First-principles data

| crystal | space group | case | theory | remark | specific surface energy [J m⁻²] |
|---|---|---|---|---|---|
| Mn3Ir(0001) surface | P6_3/mmc, hexagonal | 8.1 Å film | MACE-MPA-0 (machine-learned potential) | - | 2.3 |
| NbTiO4(100) surface | Cmmm, orthorhombic | 6.7 Å film | PET-MAD-S 1.6 (machine-learned potential) | - | 0.6 |
| CaZn2As2(10-11) surface | P-3m1, trigonal | 12.9 Å film | revPBE | doubtful: it includes the strain energy of another functional's geometry | 0.6 |
| TiMo | Cmmm | (010) surface, 13.8 Å film | EAM (force field) | - | 1.8 |
| aluminium nitride (AlN) | F-43m, cubic | (110) face, 4.7 Å film | PET-OMAD-S+D3(BJ) (machine-learned potential) | - | 2.9 |
| CdMgTe2(11-20) surface | P3m1, trigonal | 7.0 Å film | GGA-PBE | - | 0.2 |
| Sr2CuO2Br2(100) surface | I4/mmm, tetragonal | 10.0 Å film | PET-OMat-S (machine-learned potential) | - | 0.8 |
| C38-type manganese aluminum germanide(100) surface | - | 3.8 Å film | GGA-PBEsol | - | 1.6 |
| Mg2LaTaO6 | R-3 | (11-20) surface, 11.1 Å film | GGA-PBEsol | - | 0.8 |
| rocksalt caesium iodide(001) surface | - | 3.8 Å film | GGA-PBEsol | - | 0.1 |
| nickel monosilicide (NiSi) | Pmmn, orthorhombic | (010) face, 14.6 Å film | DFT-LDA | doubtful: it includes the strain energy of another functional's geometry | 2.0 |
| alpha-nickel sulphide(11-20) surface | - | 6.8 Å film | PET-OMAD-S (machine-learned potential) | - | 0.4 |
| HfNbC2 | P4/mmm | (110) surface, 6.8 Å film | SevenNet-0 (machine-learned potential) | - | 1.8 |
| Ta2HfSi6(001) surface | C222, orthorhombic | 6.6 Å film | GGA-PBE | doubtful: it includes the strain energy of another functional's geometry | 2.4 |
| chalcopyrite copper thiogallate(110) surface | - | 7.5 Å film | r²SCAN | - | 0.5 |
| SnSeS(110) surface | Imma, orthorhombic | 10.6 Å film | GGA-PBEsol | - | 0.3 |